compound & space group & functional & band centre from the valence band top (filled shells, S 3p) [eV] \\
\hline
CaCuScSeS2 & Cmcm & r2SCAN meta-GGA & -3.28 \\
Y12SnSi4S28 & P1 & r2SCAN meta-GGA & -2.29 \\